{"formula": "BaSrF4", "sg": "R-3m", "case": "(11-20) surface, 8.6 Å thick", "xc": "PBEsol", "computed direct band gap [eV]": 5.546}